compound; space group; case; method; remark; isotropic ⁶⁹Ga hyperfine coupling a [MHz]; axial ⁶⁹Ga hyperfine coupling b (A∥ = a + 2b) [MHz]
GaN; -; substitutional O on the N site paired with a N-site vacancy, charge +1, spin 1/2, about Cs symmetry, nucleus: Ga with 3 N at 1.94 to 1.98 Å, 2.91 Å from the atom with the most spin; DFT-HSE06; the isotropic part lacks core polarization; 39.2; 13.4
β-Ga2O3; C2/m; Zn on Ga's site next to a vacancy of O, charge 0, spin 1/2, on the O site with 3 Ga at a mean 1.91 Å and the Ga site with 6 O at a mean 2.00 Å, about C1 symmetry, nucleus: Ga with 3 O at 1.84 to 1.88 Å, with the most spin; DFT-HSE06; "this charge is never the stable one; the isotropic part lacks core polarization"; 2462; 78.1